DFT results

compound & symmetry & functional & remark & result \\
\hline
NaSr3Fe8As8 & C2/m & r2SCAN & - & B0 57 GPa \\
ordered K0.5Na0.5AlTeS(110) surface & P4212 & r²SCAN+rVV10 & the crystal distorts in a learned potential & EA (semi-local DFT) 1.16 eV; ionisation potential from a semi-local functional 3.73 eV \\
wolframite-type indium orthotantalate & - & r2SCAN & - & shear modulus of elasticity 76 GPa; modulus of elasticity in tension 202 GPa \\
Cd3O2S & Cc & r2SCAN & - & B0 88 GPa \\